{"formula": "Si adatom on the Si termination of B20-RhSi(110)", "case": "most stable termination, unreconstructed", "xc": "PBEsol + transition-state theory with r²SCAN vibrations", "remark": "the same calculation in r2SCAN missed its lab check on pure metals' adatoms", "log10 of the defect's own diffusion coefficient in cm²/s at 300 °C (along [001])": -7.5, "log10 of the surface mass-transport diffusivity δD in cm³/s at 100 °C (along [001], stoichiometric crystal)": -28.9, "log10 of the surface mass-transport diffusivity δD in cm³/s at 300 °C (along [001], stoichiometric crystal)": -21.9, "log10 of the surface mass-transport diffusivity δD in cm³/s at 400 °C (along [001], stoichiometric crystal)": -20.0}
{"formula": "adatom of silicon on C49 ZrSi2(001) with both Si and Zr in the outermost layer", "case": "ideal bulk-truncated surface", "xc": "r²SCAN + transition-state theory with r²SCAN vibrations", "remark": "this method missed its lab check on pure metals' adatoms; a lower path may exist; uses lower magnetic states in which it wasn't relaxed; this ideal face wouldn't be stable in equilibrium", "log10 of the defect's own diffusion coefficient in cm²/s at 300 °C (across [100])": -17.5}
{"formula": "Os2Al3 intermetallic", "sg": "I4/mmm", "case": "Al_i defect", "xc": "RPBE + transition-state theory with r²SCAN vibrations", "remark": "the same calculation in r2SCAN missed its lab check on diffusion in compounds; a lower path may exist; uses lower magnetic states in which it wasn't relaxed", "log10 of the defect's own diffusion coefficient in cm²/s at 300 °C (along c)": -18.4}
{"formula": "Cu2Al3 intermetallic", "sg": "P-3m1", "case": "Al_i defect", "xc": "RPBE + transition-state theory with r²SCAN vibrations", "remark": "the same calculation in r2SCAN missed its lab check on diffusion in compounds", "log10 of the defect's own diffusion coefficient in cm²/s at 300 °C (along c)": -6.0}
{"formula": "TiSi2", "sg": "Cmcm", "case": "interstitial Ti", "xc": "r²SCAN + transition-state theory with r²SCAN vibrations", "remark": "this method missed its lab check on diffusion in compounds; its lowest form is Ti on Si's site plus Si interstitial; a lower path may exist; uses lower magnetic states in which it wasn't relaxed", "log10 of the defect's own diffusion coefficient in cm²/s at 300 °C (along b)": -23.8}
{"formula": "adsorbed Si atom on Ru/Si-terminated RuSi(211) (CsCl type)", "case": "ideal bulk-truncated surface", "xc": "RPBE + transition-state theory with r²SCAN vibrations", "remark": "the same calculation in r2SCAN missed its lab check on pure metals' adatoms; this ideal face wouldn't be stable in equilibrium", "log10 of the defect's own diffusion coefficient in cm²/s at 300 °C (along [01-1])": -12.5}
{"formula": "Al3Ni", "sg": "Pnma", "case": "Ni vacancy", "xc": "RPBE + transition-state theory with r²SCAN vibrations", "remark": "the same calculation in r2SCAN missed its lab check on diffusion in compounds; a lower path may exist", "log10 of the defect's own diffusion coefficient in cm²/s at 300 °C (along a)": -20.8}
{"formula": "hafnium disilicide (HfSi2)", "sg": "Cmcm", "case": "Si_i defect", "xc": "PBEsol + transition-state theory with r²SCAN vibrations", "remark": "the same calculation in r2SCAN missed its lab check on diffusion in compounds", "log10 of the defect's own diffusion coefficient in cm²/s at 300 °C (along b)": -12.1}